CdBe<sub>4</sub>S<sub>2</sub>Se<sub>3</sub> (space group Imm2) ([010] axis strained uniaxially by +1.5%) was studied in HSE06 hybrid DFT, where its calculated energy band gap equals 3.10 eV.

NbTa<sub>2</sub>C<sub>2</sub> (space group R-3m) (at the lattice parameters of NbV<sub>2</sub>C<sub>2</sub>) was studied in r2SCAN+SOC, where its density of electronic states g(E) within roughly 0.2 eV on either side of the Fermi level equals 0.257 states/eV per atom.

Within AM05+SOC, L12 CrNi<sub>3</sub> is found to have a density of electronic states g(E) within roughly 0.2 eV on either side of the Fermi level of 1.196 states/eV per atom, a maximum atom-resolved spin moment of 2.128 μ_B and a maximum magnitude of the site-projected orbital moment of 0.013 μ_B.

La<sub>3</sub>AuGa<sub>2</sub> (space group P4/mmm) was studied in r2SCAN+D3(BJ)-ATM, where its E<sub>f</sub> equals -0.69 eV atom⁻¹.

Within r2SCAN meta-GGA, FrInS<sub>2</sub> (space group C2/c) is found to have a directionally averaged hole effective mass (harmonic mean) of 1.468 m0.

Within PET-OMat-S (machine-learned potential), NbV<sub>3</sub>C<sub>4</sub> (space group Pmm2) is found to have a min. optical phonon freq. at Γ (imag. as negative) of 118.2 cm⁻¹.

Within DFT (PBEsol), Zr<sub>4</sub>AsO<sub>2</sub>S (space group P-6m2) (remark: without LO-TO splitting) is found to have an ω<sub>max</sub>(Γ) of 406 cm⁻¹.

KAgSiF<sub>6</sub> (space group P312) was studied in DFT (PBEsol), where its calculated smallest valence-to-conduction band gap at the same k-point equals 3.232 eV.

Within HISS, ScRhPt2 (space group P4/mmm) (-2% strain applied along the [100] axis) is found to have a min. optical phonon freq. at Γ (imag. as negative) of 125.6 cm⁻¹.

Within DFT (PBEsol), Pb<sub>2</sub>MgSnTe<sub>4</sub> (space group R-3m) is found to have an E<sub>f</sub> of -0.45 eV atom⁻¹.

Within DFT (PBEsol), NaLi<sub>3</sub>Sr<sub>2</sub>Se<sub>4</sub> (space group Cm) is found to have a mean atomic volume of 23.8 Å^3/atom.

Within PET-OMat-S (machine-learned potential), InGa<sub>5</sub>P<sub>6</sub> (space group R3) is found to have a mean atomic volume of 21.7 Å^3/atom.

RbIn<sub>2</sub> (space group Imma) was studied in optPBE-vdW, where its mean atomic volume equals 36.0 Å^3/atom.

Within r2SCAN meta-GGA, Mg6Ti2NbPb3 (space group C2/m) is found to have a min. optical phonon freq. at Γ (imag. as negative) of 73.94 cm⁻¹.

Hf3TaO (space group Pm-3m) was studied in HISS+SOC, where its calculated energy band gap equals 0.00 eV.

Within SevenNet-0 (machine-learned potential), Ag<sub>2</sub>GaAlO<sub>4</sub> (space group I-4) is found to have an E<sub>f</sub> of -1.55 eV atom⁻¹.

MgHgS2 (space group I-42d) was studied in r2SCAN meta-GGA, where its effective mass of electrons equals 0.21 m0.

PdAuIn2 (space group Fm-3m) was studied in DFT (PBEsol), where its E<sub>f</sub> equals -0.30 eV atom⁻¹.

Li<sub>5</sub>NBr<sub>2</sub> (space group Immm) ([010], [100] shear strain component = +3.38%) was studied in DFT (PBEsol), where its min. optical phonon freq. at Γ (imag. as negative) equals 77.79 cm⁻¹.

CsRb<sub>3</sub>K<sub>2</sub>As<sub>2</sub> (space group P3m1) was studied in DFT (PBEsol), where its K<sub>0</sub> equals 13 GPa.

Within rVV10, GaPV2O8 (space group C2/m) (remark: doubtful: it includes the strain energy of another functional's geometry) is found to have an E<sub>f</sub> of -2.02 eV atom⁻¹.

Within mBEEF, Sr<sub>3</sub>CdS<sub>4</sub> (space group Pm-3m) (remark: doubtful) is found to have a directionally averaged hole effective mass (harmonic mean) of 0.776 m0.

cesium hexachloroplutonate(IV) (space group P-3m1) (+2.4% biaxial (11-20) strain at constant perpendicular cell length) was studied in DFT (PBEsol), where its net spin moment equals 0.44 Bohr magnetons per atom.

Within HSE06 hybrid DFT, LaHf<sub>2</sub>Al<sub>4</sub> (space group I4/mmm) is found to have a calculated energy band gap of 0.00 eV.

Within DFT (PBEsol), Mg<sub>4</sub>IrPtAl<sub>2</sub> (space group P-6m2) is found to have a min. optical phonon freq. at Γ (imag. as negative) of 74.74 cm⁻¹.

RbPtO6Cl (space group P312) was studied in DFT (PBEsol), where its mean atomic volume equals 14.5 Å^3/atom.

ordered In<sub>0.4</sub>Ga<sub>0.6</sub>P (space group I-4m2) was studied in PET-MAD-S 1.6+D3(BJ) (machine-learned potential), where its mean κ<sub>lat</sub> (T = 300 K) equals 43.11 W m-1 K-1, its lattice thermal conductivity perpendicular to the c axis at 300 K equals 50.01 W m-1 K-1 and its orientation-averaged phonon thermal conductivity at 300 K for isotopically pure material equals 44.76 W m-1 K-1.

Within r2SCAN+D3(BJ), GeSi<sub>5</sub>C<sub>6</sub> (space group P-4m2) (at the lattice parameters of SnSi<sub>5</sub>C<sub>6</sub>) is found to have a calculated energy band gap of 1.70 eV.

Within MS1, GaAl<sub>2</sub>N<sub>2</sub>P (space group I-4m2) is found to have a calculated energy band gap of 0.38 eV.

Ge<sub>2</sub>Sn<sub>2</sub>S<sub>3</sub>Se (space group R3m) was studied in PET-OMAD-S (machine-learned potential), where its K<sub>0</sub> equals 44 GPa.

Within DFT (PBEsol), TaWGe2Si2 (space group C2/m) is found to have a resistivity ρ at 300 K of 14.8 uOhm cm.

Within vdW-DF3-opt2, In<sub>3</sub>GaAlP<sub>5</sub> (space group Cm) (at a pressure of 4 GPa) is found to have a calculated energy band gap of 1.28 eV.